ordered Al$_{1.25}$In$_{0.75}$O$_3$ [No. 1]
functional: PBEsol
ΔH$_{mix}$ relative to In$_2$O$_3$ (Pbcn) and Al$_2$O$_3$ (Pbcn): 20.99 meV atom⁻¹